Calculations on an O atom (bonded to 1 Ga and 3 Zn at 1.87 to 2.12 Å) in a-InGaZnO$_{4}$ obtained at a quenching rate of 270 K ps⁻¹ (sample 3, generated by quenching, no defect introduced) with DFT (r2SCAN) (remark: such values missed their lab check; a learned potential made the glass) yield a quadrupole coupling C_Q of ¹⁷O of 2.03 MHz and a field-gradient asymmetry η of 0.60.